First-principles data

DFT (PBEsol) predicts that ordered TaGe₀.₅Si₁.₅ (C2, no. 5) has a DOS near EF (about ±0.4 eV) of 0.315 states/eV per atom.
r2SCAN meta-GGA gives Cd1 Hg2 Ni6 Pb3 (P6̄m2, no. 187) a DOS near EF (about ±0.4 eV) of 0.546 states/eV per atom.
revPBE predicts that Ti2AgAl5 (P2) has a DOS near EF (about ±0.4 eV) of 0.666 states/eV per atom.
DFT (PBEsol) gives Al1 B4 In1 N3 P3 (Cm, no. 8) a DOS near EF (about ±0.4 eV) of 0.132 states/eV per atom.
DFT (PBEsol) predicts that Cl_C (next to 4 Hf and 2 Ta) in C5 Hf4 Ta1 (I4/m, no. 87) (with 20% chlorine) has a DOS near EF (about ±0.4 eV) of 0.388 states/eV per atom.
DFT (PBEsol) predicts that Ag1 Al1 (P3m1, no. 156) has a DOS near EF (about ±0.4 eV) of 0.321 states/eV per atom.
PBE+D3(BJ) gives neutral Br on the As site (3-fold site) in Sb4As3Br3 (P-1, #2) (40-atom cell) a DOS near EF (about ±0.4 eV) of 0.251 states/eV per atom.
r2SCAN meta-GGA predicts that Oᵢ[0] in Pt3 S1 Se5 (P3m1, no. 156) (supercell of 36 atoms) has a DOS near EF (about ±0.4 eV) of 0.174 states/eV per atom.
DFT (PBE) predicts that Li_Cu (next to 9 Cu and 3 Ni) in Ag1 Cu2 Ni1 (P2₁/m, no. 11) (with 6.25% lithium) has a DOS near EF (about ±0.4 eV) of 0.581 states/eV per atom.
DFT (PBEsol) gives Mn_Co in Co1 Ni1 Si4 (R3̄m, no. 166) (1 of 4 replaced) a DOS near EF (about ±0.4 eV) of 0.294 states/eV per atom.
PBE+rVV10L gives Al1 C2 In1 Ti4 (P6̄m2, no. 187) a DOS near EF (about ±0.4 eV) of 0.364 states/eV per atom.
DFT (PBEsol) predicts that Zn_Ni (4-fold site) in As2 La1 Ni2 (Cmme, no. 67) (1 of 12 replaced) has a DOS near EF (about ±0.4 eV) of 0.436 states/eV per atom.
r2SCAN meta-GGA predicts that V_Ni[0] in NiAs-type nickel(II) telluride (supercell of 32 atoms) has a DOS near EF (about ±0.4 eV) of 0.580 states/eV per atom.
r2SCAN meta-GGA predicts that Au1 Pt1 (P4/mmm, no. 123) (remark: doubtful) has a DOS near EF (about ±0.4 eV) of 0.740 states/eV per atom.
r2SCAN meta-GGA gives Au substituting for Mg (14-fold site) in K2Mg5Sn3 (I4/mmm) (20% Au) a DOS near EF (about ±0.4 eV) of 0.374 states/eV per atom.
r2SCAN meta-GGA gives YbBiSb (Amm2) a DOS near EF (about ±0.4 eV) of 1.198 states/eV per atom.
DFT (PBE) predicts that Nb3Al8 (C2/m) has a DOS near EF (about ±0.4 eV) of 0.426 states/eV per atom.
r2SCAN meta-GGA gives V_Ir[0] in rutile-type iridium oxide (supercell of 24 atoms) a DOS near EF (about ±0.4 eV) of 0.514 states/eV per atom.
rev-vdW-DF2 predicts that Sb_Nb in 3R-niobium disulfide (with 8.33% antimony) has a DOS near EF (about ±0.4 eV) of 0.543 states/eV per atom.
BLYP predicts that Hf_V in vanadium(III) fluoride (VF₃) (R3̄c, no. 167) (with 25% hafnium) (remark: doubtful) has a DOS near EF (about ±0.4 eV) of 0.454 states/eV per atom and a spin polarization near EF of 100 %.
DFT (PBEsol) predicts that F_N (next to 6 Ti) in Hf1 N3 Ti2 (P3̄m1, no. 164) (1 of 12 replaced) has a DOS near EF (about ±0.4 eV) of 0.409 states/eV per atom.
r2SCAN meta-GGA predicts that Fe3CoIr3In (Pmmm) has a DOS near EF (about ±0.4 eV) of 0.482 states/eV per atom, a spin polarization near EF of -37.67 % and a highest spin magnetic moment among all atomic sites of 3.341 μ_B.
DFT (PBE) predicts that TaRe (Cmmm) has a DOS near EF (about ±0.4 eV) of 0.512 states/eV per atom.
DFT (PBEsol) predicts that Co1 Fe2 Ni1 (Pmmm, no. 47) has a DOS near EF (about ±0.4 eV) of 1.125 states/eV per atom, a spin polarization near EF of -28.11 % and a highest spin magnetic moment among all atomic sites of 2.484 μ_B.